DFT results

When Sr2CuO3 (010) (space group #71) (3.9 Å thick) is calculated with PBEsol, the N(E) within ~0.2 eV of EF is 0.665 states/eV per atom.
When ordered PtGe0.5Si0.5 (010) (space group #31) (11.6 Å thick) is calculated with PBE, the N(E) within ~0.2 eV of EF is 0.293 states/eV per atom.
We ran PBEsol on α-TiO (100) (space group #12) (16.7 Å thick) and found that its N(E) within ~0.2 eV of EF is 0.544 states/eV per atom.
When LaRhSi3 (100) (space group #107) (12.7 Å thick) is calculated with rVV10, the N(E) within ~0.2 eV of EF is 0.374 states/eV per atom.
When TiNbN2 (11-20) (space group #187) (5.8 Å thick) is calculated with PBE, the N(E) within ~0.2 eV of EF is 0.627 states/eV per atom.
We ran r2SCAN on CuZn (11-20) (space group #166) (6.6 Å thick) and found that its N(E) within ~0.2 eV of EF is 0.367 states/eV per atom.
When PdAu (space group #129) is calculated with r2SCAN (remark: doubtful), the N(E) within ~0.2 eV of EF is 0.741 states/eV per atom.
When NbW3 (010) (space group #65) (6.7 Å thick) is calculated with PBE (remark: doubtful), the N(E) within ~0.2 eV of EF is 0.911 states/eV per atom.
When tetragonal CrB (space group I41/amd) is calculated with revPBE, the N(E) within ~0.2 eV of EF is 0.546 states/eV per atom.
When ordered W0.5Mo0.5Si2 (010) (space group #65) (11.7 Å thick) is calculated with PBEsol, the N(E) within ~0.2 eV of EF is 0.404 states/eV per atom.
When a (111) film of AuGa2 (about 14 Å thick, with Sb for the outermost Ga) is calculated with PBE, the N(E) within ~0.2 eV of EF is 0.344 states/eV per atom.
When Hf2Cd (space group #139) is calculated with r²SCAN+rVV10, the N(E) within ~0.2 eV of EF is 0.637 states/eV per atom and the mean Fermi velocity ⟨vF⟩ is 3.522 10⁵ m/s.
When a slab model of the (100) surface of TiNiSi2 (~8 Å thick, indexed on the ordered crystal's axes) is calculated with PBEsol, the N(E) within ~0.2 eV of EF is 0.454 states/eV per atom.
We ran WC on the (001) surface of Co3Ni2 (space group C2/m) (11.6 Å film) and found that its N(E) within ~0.2 eV of EF is 1.182 states/eV per atom, its spin polarization near the Fermi level is -71.63 % and its maximum local spin moment is 1.789 Bohr magnetons.
We ran LDA on PdNiGeSi (100) (space group #31) (6.9 Å thick) and found that its N(E) within ~0.2 eV of EF is 0.403 states/eV per atom.
We ran RPBE on L12 Ni3Si (111) (4.0 Å thick) and found that its N(E) within ~0.2 eV of EF is 1.127 states/eV per atom.